Calculated properties

Task: estimate the r²SCAN+U+rVV10 shifted to the HSE06 gap result for K2Hg2NiBr8 [C2/m].
Answer: refractive index at long wavelengths 1.98, electronic permittivity 3.94, refractive index at 589 nm 2.06, birefringence at long wavelengths 0.261, birefringence at 589 nm 0.303 and onset of direct absorption at 1 per μm 3.16 eV

Q: What does r²SCAN shifted to the HSE06 gap give for Ra$_2$BiF$_8$ [#44]?
A: The refractive index at long wavelengths is 1.78, the electronic permittivity is 3.17, the refractive index at 589 nm is 1.84, the birefringence at long wavelengths is 0.111, the birefringence at 589 nm is 0.275 and the onset of direct absorption at 1 per μm is 1.58 eV.

Task: estimate the r²SCAN+U shifted to the HSE06 gap result for RbNa$_2$CrF$_8$ [#2].
Answer: refractive index at long wavelengths 1.52, electronic permittivity 2.31, refractive index at 589 nm 1.54, birefringence at long wavelengths 0.156, birefringence at 589 nm 0.187 and Abbe number 27

Q: What does r²SCAN+U shifted to the HSE06 gap give for CeClF2 [Cmcm]?
A: The refractive index at long wavelengths is 1.66, the electronic permittivity is 2.75, the refractive index at 589 nm is 1.67, the birefringence at long wavelengths is 0.080, the birefringence at 589 nm is 0.086 and the Abbe number is 70.